Calculated properties

Rb3ErV2O8 (P-3m1); PBEsol0 (remark: not the ground state); magnetic moment: 0.21 μB/atom